DFT results

Q: What does PBE+D3(BJ) give for a two-dimensional structure of SnSSe (C2/m) (number of layers: 2)?
A: The cleavage energy E_cl is 0.34 J m-2.